1. ZrNb3Si2 (Fmm2, #42), -1% biaxial strain in the (010) plane: SevenNet-l3i5 (machine-learned potential) volume per atom 17.0 Å3/atom
2. HfSnS2Te2 (P-3m1, #164), +2% biaxial strain in the (0001) plane: DFT (LDA) density of states within about 0.2 eV of the Fermi energy 0.189 states/eV per atom
3. Hf6Bi2As (P-62m, #189): optB88-vdW density of states within about 0.2 eV of the Fermi energy 0.745 states/eV per atom
4. VNO2F6 (Cmmm), at 0.5 GPa: DD-r2SCANH theoretical lowest direct bandgap 7.723 eV
5. Na2ScBiSe2S2 (P2/m, #10), +1.5% biaxial strain in the (001) plane, other dimensions held: DFT-HSE06 theoretical lowest direct bandgap 2.658 eV, median photon energy hν for optical transitions 5.184 eV, strain energy per atom 3.687 meV/atom, average in-plane stress (tensile positive) 1.807 GPa
6. SrCa3Rh2Ag2N2 (Fmmm, #69): DFT-HSE06 volume per atom 20.2 Å3/atom
7. SrZrTeO6 (P312, #149): DFT-HSE06 volume per atom 14.9 Å3/atom
8. GeSi4C (Imm2, #44), +1.6% uniaxial strain along [010]: DFT-PBEsol volume per atom 17.0 Å3/atom
9. NbCo2Pt (Fm-3m, #225): DFT-HSE06 theoretical VBM–CBM gap 0.00 eV
10. C2H6Br5SeTa (Cmc21, #36): HSE06+D3(BJ) volume per atom 19.2 Å3/atom
11. Ta3CrAl2C2 (P3m1, #156): SOGGA E_form -0.46 eV per atom
12. WCoFe6 (Fmmm): DFT-PBEsol (remark: doubtful) density of states within about 0.2 eV of the Fermi energy 1.349 states/eV per atom, spin polarisation of the electronic states near the Fermi level -15.70 %, largest on-site spin moment 0.932 Bohr magnetons